DFT results

Calculations on one Ar atom in SiO₂ (amorphous) (at one supercell's bottleneck, ringed by 7 Si and 7 O atoms and centred 2.2 Å from the nearest atom of the empty host, with a closest Ar–O contact of 2.57 Å) with rev-vdW-DF2 on r²SCAN+rVV10 geometries (remark: not checked against measurements; a learned potential made the glass) yield an E_TS − E_gas for permeation (TS: highest point of the easiest path through the glass, gas: free-gas reference state) of 1.24 eV and an overall diffusion barrier along the optimal minimum-energy path (MEP) through the glass, referenced to the lowest-energy site of 1.39 eV.